First-principles data

ZrO₂(1̄11) (monoclinic, fluorinated surface, 18.0 F/nm²), reaction Zr(hfac)4* → Zr vacancy + Zr(hfac)4(g) at a top Zr atom (originally bonded to 6 F; already out on the surface, 6.4 Å from its lattice site), restructured surface, 1.33 nm² supercell; HSE06-D3(BJ)//r2SCAN+rVV10 (remark: not checked against measurements; crowded by its periodic images; the last uptake includes an O atom's return to its site; the surface has many rebuilt forms, and lower ones may exist; the surface is metastable, as it has a lower form); desorption energy of the etch product 2.32 eV
fluorinated α-Al₂O₃ (0001) surface with an F coverage of 15.3 nm⁻², reaction Al(CF3COO)2* + F* → Al vacancy + AlF(CF3COO)2(g) at a top Al atom (originally bonded to 3 O and 3 F), surface unit cell of 1.37 nm²; r2SCAN+rVV10 (remark: not checked against measurements; a state may be metastable); desorption energy of the etch product 3.00 eV
β-ZrF4(-111), reaction ZrH* + 3 F* → Zr vacancy + ZrHF3(g) at a top Zr atom (originally bonded to 6 F), 1.80 nm² cell; ωB97M-V//r2SCAN+rVV10 (remark: not checked against measurements); desorption energy of the etch product 2.55 eV
α-AlF3(01-12) at its sixfold site, reaction Al(NMe2)2* + F* → Al vacancy + AlF(NMe2)2(g) at a top Al atom (originally bonded to 6 F), 1.92 nm² cell; r2SCAN+rVV10 (remark: not checked against measurements; a state may be metastable); desorption energy of the etch product 5.27 eV